{"formula": "O vacancy near the interface of SiO2 on Si3N4", "case": "distance to interface 2 = 1.4 Å, in a-SiO2, Si coordination number 2", "xc": "TASK", "remark": "one site in one model; one charge is only metastable; the defect moves or rebonds away from this site; the same calculation in HSE06 missed its lab check", "ε(+2/0) − E_VBM, a-Si3N4 [eV]": -0.06, "ε(+1/0) − E_VBM, a-Si3N4 [eV]": -0.30}